Formula & Space group & Functional & Result \\
\hline
C11H11N3O7 & P-1, no. 2 & r²SCAN+rVV10 & electrons per atom (filled shells, N 2p) 3.8; band centre from the valence band top (filled shells, N 2p) -4.32 eV \\
Y4Se3S2 & C2/m & hybrid DFT (HSE06) & calculated band gap 0.00 eV \\
SrYF5 & C2/c, no. 15 & DFT (r2SCAN) & bulk over shear modulus 2.59; longitudinal sound speed 5.16 km/s; transverse sound speed 2.60 km/s; mean sound speed 2.92 km/s; Debye temperature 364 K; minimum lattice thermal conductivity 1.0 W/(m K) \\
BaSnO3 & P21/c & DFT (r2SCAN) & mean Bader basin volume (Ba) 22.7 Å³; mean Bader basin volume (Sn) 10.6 Å³; mean Bader basin volume (O) 14.1 Å³ \\